| Compound | Space group | System | Method | Remark | Result |
|---|---|---|---|---|---|
| LaBi3 | I4/mmm | (100) surface, 4.7 Å film | PBEsol | - | surface energy 0.64 J/m2 |
| TaCrAlC | - | thin (101̄0)-oriented layer, around 8 Å in thickness, indices relative to the ordered structure's axes | PBEsol | - | density of states within about 0.2 eV of the Fermi level 0.869 states/eV per atom; spin polarisation near the Fermi level -7.05 %; largest spin moment on one atom 1.902 μB |
| BiLaO₃ | R3c, #161 | - | r2SCAN | - | energy of formation -2.51 eV/atom |
| Co₂₁Ga₂B₆ | Fm3̄m, #225 | iridium substituting for cobalt (next to 2 B), site fraction 1/21 | optB88-vdW | doubtful | net spin moment of the cell 15.38 μB |
| NbCr₂Se₆ | - | neutral antisite niobium on the chromium sublattice in a sheet, periodic cell with 27 atoms | PBEsol | - | work function 5.14 eV |
| CuAgHgSiS₄ | I4̄, #82 | - | SCAN | doubtful: it includes the strain energy of another functional's geometry | energy of formation -0.46 eV/atom |
| (112̄0) MnNiF₆ surface | R3̄, #148 | 9.9-Å-thick slab | HISS | - | largest spin moment on one atom 2.772 μB |
| Ti3GaN | P4/mbm | (100) surface, 14.1 Å film | r2SCAN | - | work function 2.65 eV |